Computed values

| Compound | Symmetry | Case | Functional | Remark | Highest optical phonon frequency at Γ [cm-1] |
|---|---|---|---|---|---|
| Si5CGe4 | I-4m2 | [110]–[001] shear strain: +2.4% | PBEsol | without LO-TO splitting | 517 |
| ScAgZnAl | F-43m | (001) biaxial strain, ε = +2% | PBEsol | without LO-TO splitting | 251 |
| Mg2Zn3S3Te2 | R3m | +2% axial strain in the [1-100] direction | r2SCAN | without LO-TO splitting | 364 |
| CdHgSeTe | R3m | +2% biaxial strain in the (0001) plane | SevenNet-l3i5+D3(BJ) (machine-learned potential) | without LO-TO splitting | 162 |